Calculated properties

aqueous etching of the B–O linkage of the cluster BF₂-OSi(OH)₃, modelling borosilicate glass, by HF in combination with H₃PO₄, 3 more waters included explicitly, 1 mol dm⁻³ etchant with its components already associated, proceeds associatively | ωB97M-V/SMD//B3LYP-D4 (remark: this method missed its lab check; no saddle was found, so a constrained structure stands in for it) | electronic energy of the third transition state (B–O bond breaking) with respect to the separated reactants: -21.9 kJ/mol
cubic Mo (Im-3m), randomly distributed substitutional W on Mo sites, 12.0 defects per 100 lattice sites, static lattice, directionally averaged | LDA + Kubo-Greenwood on PBEsol geometries (remark: the extrapolation to zero broadening is over 20% unsure; spin-orbit coupling, which is left out, would probably raise it) | residual resistivity ρ0: 0.63 μΩ cm | residual electrical resistivity normalized by defect concentration: 0.052 μΩ cm per % of sites
amorphous GeO2, reaction Ge-O + HBr → Ge-Br + H-O of one molecule with one Ge-O bond, at one 1.74 Å bond picked for a low transition state, with the attacked Ge bonded to 4 O, and the leaving O to 2 Ge at an angle of 131° to the bond | r²SCAN+rVV10 (remark: barely checked against measurements; a learned potential made the glass; probably about 0.2 eV too low, to judge by coupled cluster on molecules; the attacked bond doesn't fully break; a higher saddle may lie on the way) | ΔE‡ (relative to the separated gas molecule and glass): -0.11 eV | activation energy relative to the molecule's lowest-energy state next to the bond: 0.15 eV
amorphous In-Ga-Zn-O (In:Ga:Zn = 1:3:6), O atom (bonded to 2 In and 2 Zn at 2.03 to 2.16 Å), quenched structure 6, no defects | HSE06 on r²SCAN geometries (remark: such values missed their lab check; a learned potential made the glass; the sign means little, as η is near 1) | C_Q(¹⁷O): 3.38 MHz
bare Rh(111) surface, surface Rh atom (bonded to 9 Rh, and to Cl of the adsorbate; 0.1 Å above the adsorbate-free surface's top heavy atom; one of 7 alike) beside the adsorbed product of the step WCl4* → WCl3* + Cl* (earlier: WCl5 dissociates at its bond to Cl), surface coverage 1.01 nm⁻² | RPBE ΔSCF on r²SCAN+rVV10 geometries (remark: its lab check passed, but had no case like this; the product may have lower forms) | Rh 3d5/2 core-level binding energy (CLBE, Fermi-level reference, aligned to one measured peak): 306.90 eV | Rh 3d5/2 BE shift from the substrate signal: -0.32 eV
splitting of surface-bound SiCl₂I₂ into surface-bound SiCl₂I and one iodine adatom on the nickel/silicon-terminated (010) face of NiSi (b the shortest axis, c the longest) | harmonic transition-state theory on r²SCAN+rVV10//rev-vdW-DF2 (remark: the same calculation in rev-vdW-DF2 missed its lab check on barriers) | log10 of the rate constant of the forward reaction in s⁻¹ at 200 °C: 9.5 | log10 of the rate constant of the forward reaction in s⁻¹ at 300 °C: 10.1 | log10 of the rate constant of the forward reaction in s⁻¹ at 400 °C: 10.5 | common logarithm of the rate constant of the back reaction in s⁻¹ per site, at 300 °C and unit coverages: -4.5 | log10 of the probability of reaction per surface impingement from the gas at 300 °C: -0.1
vacancy-compensated Ga-doped Pca2₁ Hf₀.₂₅Zr₀.₇₅O₂, Ga on 12.5% of cation sites and vacancies on 3.12% of O sites, unstressed, one Zr₂₁Hf₇Ga₄O₆₂ special quasi-random structure, single-domain, long axis labelled 1, positive 3 along the polarization relative to the fluorite parent phase | PBEsol (remark: not checked against measurements; the polar phase is strongly distorted) | d33,f (clamped film, along c): -4.00 pm/V
In_Hf point defect close to the interface of amorphous HfO₂ on amorphous InGa₃Zn₂O₈, distance to interface 1 = 5.7 Å, in a-HfO₂, O coordination number 7 | HSE06 (remark: one site in one model; this method missed its lab check) | isotropic 17O hyperfine parameter at the most spin-polarized atom in charge state 0: -62.0 MHz
α-cristobalite SiO₂(101) with a single-silanol density of 4.9 nm⁻², reaction O-H* + SnMe4 → O-SnMe3* + CH4 (first ligand exchange), slab area 1.63 nm² per cell | r²SCAN+rVV10 (remark: charges from the smooth valence density) | transition-state Bader charge of the reacting hydrogen atom: 0.38 e | transition-state Bader charge of the reacting tin atom: 1.65 e | transition-state Bader charge of the reacting carbon atom: -0.42 e
clean (110) facet of RuAl, ordered monolayer of the phosphonic acid C6H7O3P (R-PO(OH)2 → RPO3H* + ½ H2, R = phenyl), surface density 3.99 molecules per nm², 2 in each cell | r²SCAN+rVV10 on rev-vdW-DF2 geometries (remark: this kind of calculation missed its lab check; r2SCAN+rVV10's magnetism here may be an artefact; such changes were mostly too negative) | WF shift vs. uncoated substrate: -1.73 eV
amorphous In-Ga-Zn-O (In:Ga:Zn = 5:1:3), O atom (of those within 4 Å) whose 1s level changes most at an O vacancy holding one H (charge +1) | HSE06 ΔSCF on r²SCAN geometries (remark: not checked against measurements; a learned potential made the glass; without the cell's charged background, about 0.2 eV higher per unit of positive charge; some sites aren't minima in HSE06; some sites include a lasting rearrangement of the glass) | ΔEB(O 1s) relative to the O average in the defect-free film (mean of 18 sites): 0.08 eV | O 1s core-level shift (CLS) from the mean O 1s BE of the defect-free film, minimum across 18 sites: -0.75 eV | XPS binding-energy shift of O 1s from the oxygen average in the defect-free film (highest value among 18 sites): 0.60 eV | O 1s core-level shift (CLS) from the mean O 1s binding energy of the defect-free film, averaged over the 4 sites with 3 In and 1 Zn nearest neighbours: 0.06 eV
cubic GaAs, Mn substituting for Ga (Mn_Ga), charge -1, spin 5/2, about Td symmetry, nucleus: Ga with 4 As at 2.44 to 2.46 Å, 8.03 Å from the atom with the most spin, mean of 12 alike | PBEsol on HSE06 geometries (remark: the isotropic part lacks core polarization) | isotropic hyperfine parameter a(⁶⁹Ga): 2.92 MHz | b(⁶⁹Ga) (axial hf term, A∥ = a + 2b): 0.13 MHz
(0001) surface of AlN with three fluorine atoms for every four outermost aluminum atoms, surface Al atom (bonded to 3 N and F; 1.8 Å below the adsorbate-free surface's top heavy atom) beside reacted SiH2Cl2 (split into ClH2Si (on Al and F) and Cl (on Al)), surface coverage 1.00 nm⁻² | HSE06 ΔSCF on r²SCAN+rVV10 geometries (remark: its lab check passed, but had no case like this; the slab has an unscreened polarization field; the slab's own field lowers the top's lines by roughly 0.55 eV against the substrate's; its calibration, in a metal, may not carry over; other products may be lower) | BE(Al 2p3/2) relative to E_vac of the surface prior to adsorption (single-line experimental calibration): 80.96 eV
P42/nmc-phase HfO₂ with 3.12% Ca cation substitution, charge-compensated by vacancies on 1.56% of O sites, plus uncompensated vacancies on another 1.56% of O sites, zero stress, one Hf₃₁CaO₆₂ special quasirandom structure (SQS) | LDA (remark: the same calculation in r2SCAN+rVV10 missed its lab check; the tetragonal cell is distorted, and is tetragonal only on average) | orientationally averaged static dielectric constant, clamped cell: 33.9 | minimum principal static dielectric constant (clamped, constant strain): 21.8 | intermediate principal component of the static permittivity tensor (clamped): 35.2 | largest principal low-frequency dielectric constant, clamped (fixed strain): 44.8
free-standing (112) slab of tetragonal (P42/nmc) ZrO₂ with 8 cation layers, indices w.r.t. 3.6×3.6×5.2 Å cell, O swapped for 2 F on both sides, 2× per side per 37 Å² | r²SCAN+rVV10 (remark: not checked against measurements; the bare film is only metastable; it may have no barrier to the lower form; only metastable) | surface reaction energy for HF on the bare film, per O swapped for 2 F with H₂O eliminated (negative if downhill): -2.729 eV | ionisation potential shift relative to the clean slab (measured from the bulk valence band maximum, averaged over the two faces): 2.36 eV
Ti-N bond breaking by aqueous H₃PO₄ etchant on surface-oxidized Ti nitride (surface cluster model Ti(OH)₃-NHTi(OH)₃), plus 3 explicit H2O, etchant conc. 1 M, route beginning with attachment of the incoming group to the metal | ωB97M-V/C-PCM//B3LYP-D4 (remark: this method missed its lab check; the change with temperature is unreliable; rough, as its top isn't a saddle; the metal has fewer neighbors than in many solids, so may react far more easily than its film; the metal may hold too few waters; ωB97M-V's barriers on metals are below measured ones; forms with a further bridge, which can be much lower, were left out) | common logarithm of the transition-state theory (TST) rate per bond per second in 1 molar etchant at 80 °C: 4.5 | common logarithm of the transition-state theory (TST) rate per bond per second in 1 molar etchant at 160 °C: 6.1
zincite (ZnO), vacancy–Cu defect pair (Va_Zn–Cu_Zn), spin state with total moment 3 μB for defect charge 0 and 2 μB for defect charge -1 | DD-r²SCAN | mass-weighted displacement ΔQ between charge states 0 and -1: 2.72 amu^½ Å | peak atomic displacement for the 0/-1 charge-state pair: 0.17 Å
Si vacancy with added H near the interface of HfO2/SiO2 on Si(001), interface 1 (SiO₂ on the upper Si(001) face), 3.0 Å into the Si | HSE06 (remark: one site in one model; shallow levels aren't counted) | stable charge state q for EF = EV (Si): 1 e | defect charge state with the Fermi level at the Si conduction band edge: -1 e
amorphous Ga-Zn mixed oxide with a molar Ga-to-Zn ratio of 1:2, O atom (bonded to 4 Zn; 3.11 Å from the defect) at an O vacancy holding one H (charge +1; as H on metal; the missing O was bonded to 4 Zn; nearest metals Zn at 1.7 Å, Zn at 2.0 Å, Zn at 2.2 Å, Zn at 2.7 Å and Zn at 3.2 Å) | HSE06 on r²SCAN geometries (remark: such values missed their lab check; a learned potential made the glass) | C_Q(¹⁷O): -2.39 MHz
C diffusion along the (11-24)[1-100] symmetric tilt grain boundary in hcp Ru | r²SCAN (remark: this method missed its lab check) | solute segregation energy from the preferred site in bulk ruthenium (negative for binding): -1.42 eV
ordered Hf₀.₅Zr₀.₅O₂ (Pc), oxygen divacancy (Va_O–Va_O), Hf2Zr1-coordinated O site (⟨d⟩ 2.11 Å) and Hf2Zr2-coordinated O site (⟨d⟩ 2.19 Å), net magnetization 1 μB at charge -1, 0 μB at charge -2, charge -1 in a metastable form | HSE06 (remark: one charge is never the lowest (negative U)) | mass-weighted displacement ΔQ between charge states -1 and -2: 5.03 amu^½ Å | peak atomic displacement for the -1/-2 charge-state pair: 0.45 Å
bixbyite In₂O₃, Ir substituting for In (Ir_In), In site with 6 O ligands, mean bond length 2.18 Å, net spin moment 1 μB when the charge is +1 and 0 μB when it is 0 | DD-r²SCAN (remark: such values missed their lab check) | vertical emission energy for radiative electron capture at charge state +1: 0.16 eV | vertical excitation energy from the defect level to the CBM, initial charge state 0: 1.66 eV
wurtzite GaN (P63mc), Al on Ga's site next to Be on Ga's site, charge 0, spin 1/2, about Cs symmetry, nucleus: Ga with 4 N at 1.94 to 1.95 Å, 4.36 Å from the atom with the most spin, mean of 2 alike | PBEsol on HSE06 geometries | ⁶⁹Ga quadrupole coupling constant: 2.24 MHz | atomic spin population (Voronoi partitioning): 0.001 electrons
amorphous Ga-Zn oxide (Ga:Zn = 5:1), O atom (bonded to 2 Ga and 1 Zn; 1.61 Å from the defect) at an O vacancy (charge +2; the missing O was bonded to 3 Ga; nearest metals Ga at 1.5 Å, Ga at 2.0 Å, Ga at 2.8 Å, Ga at 3.0 Å and Ga at 3.4 Å) | r²SCAN (remark: such values missed their lab check; a learned potential made the glass) | C_Q(¹⁷O): 6.16 MHz | electric field gradient asymmetry parameter: 0.21
aqueous-phase scission of the zinc–sulfur bond in Zn(OH)(H₂O)₂-SH (a molecular model for ZnS) by HF, plus 3 explicit H2O, etchant conc. 1 M, route beginning with attachment of the incoming group to the metal | r²SCAN-D4/SMD//B3LYP-D4 (remark: this method missed its lab check; includes the metal's uptake of water; the metal may hold too few waters) | ΔG of the reactant complex vs. separated reactants (25 °C): -42.8 kJ/mol | ΔG‡(TS1) vs. separated reactants (Zn–F formation, 25 °C): -16.3 kJ/mol | free energy at 25 °C of the intermediate with the bond unbroken and a new non-aqua ligand on the metal centre, relative to the isolated reactants: -45.5 kJ/mol | Gibbs free energy of TS2 (Zn–S bond cleavage) relative to the separated reactants at 25 °C: 19.6 kJ/mol | Gibbs energy ΔG of the post-reactive complex relative to the reactants at infinite separation (25 °C): 2.9 kJ/mol
amorphous In-Zn oxide (In:Zn = 1:2), O atom (bonded to 2 In and 2 Zn at 1.97 to 2.25 Å), defect-free, quenched sample 6 | HSE06 on r²SCAN geometries (remark: such values missed their lab check; a learned potential made the glass) | C_Q(¹⁷O): 5.82 MHz
amorphous Ga-Zn mixed oxide with a molar Ga-to-Zn ratio of 2:1, O atom (bonded to 1 Ga and 2 Zn; 2.75 Å from the defect) at interstitial H (charge +1; as a hydroxyl; nearest metals Ga at 2.3 Å, Zn at 2.6 Å, Zn at 2.6 Å, Ga at 3.1 Å and Zn at 3.1 Å) | r²SCAN (remark: not checked against measurements; a learned potential made the glass; without the cell's charged background, about 0.2 eV higher per unit of positive charge; with the core hole its sign may differ) | initial-state O 1s core-level shift (CLS) from the mean O binding energy in the defect-free film: -0.51 eV | O 1s binding energy shift without final-state effects, relative to the same atom in the absence of the defect: 0.22 eV
Mg substituting for Al at the Σ11 (113)[1-10] symmetric tilt grain boundary in L12 Al3Sc, substituting on the most open Al site, one solute atom per 1.11 nm² | r²SCAN (remark: not checked against measurements) | energy change on moving the solute from a substitutional site in bulk Al₃Sc to the segregation site: -0.16 eV
SiH₃Cl adsorbate on a tetragonal WSi₂(112) slab with Si termination and a pre-existing Si adlayer of 14.5 atoms/nm², cell cross-section 1.24 nm^2 | rev-vdW-DF2 (remark: the surface itself rearranges; the layer rearranges into a lower form than its reference; an adsorbed state may be short-lived; the search may have missed a lower arrangement of the layer) | d(Si–H) in the adsorbate: 1.49 Å | d(Si–Cl) in the adsorbate: 2.08 Å
HfSiO4 (I41/amd), La on Hf's site, charge +1, spin 1, about C1 symmetry, nucleus: O with 1 Si at 1.60 Å, 1 Hf at 2.12 Å and 1 La at 2.44 Å, 2.42 Å from the atom with the most spin | r²SCAN on HSE06 geometries (remark: the defect's images may have set the spin's place; in a test radical the isotropic part was over 25% off the all-electron value) | isotropic hyperfine interaction with the oxygen-17 nucleus: -5.04 MHz | anisotropic ¹⁷O hyperfine coupling constant b (A∥ = a + 2b): -8.82 MHz
aqueous oxidation of the Si-H bond of SiH2(CH3)-H (a cluster model of hydrogen-rich SiC or SiCO) by HO2⁻, multistep oxidation in 1 M etchant with 3 extra explicit solvent waters | DLPNO-CCSD(T)/CBS//B3LYP-D4 plus ωB97M-V/SMD solvation (remark: this method missed its lab check) | free energy of activation ΔG_act (25 °C, max. rise from reactants or any prior minimum): 74.6 kJ/mol | common logarithm of the transition-state theory (TST) rate per bond per second in 1 molar etchant at 25 °C: -0.3
amorphous In-Zn mixed oxide with a molar In-to-Zn ratio of 1:5, Zn atom (bonded to 4 O at 1.92 to 2.00 Å) (the lower in coupling of 2 such), quenched structure 5, no defects | r²SCAN (remark: such values missed their lab check; a learned potential made the glass) | ⁶⁷Zn NMR quadrupolar coupling parameter C_Q: -15.5 MHz | electric field gradient asymmetry parameter: 0.53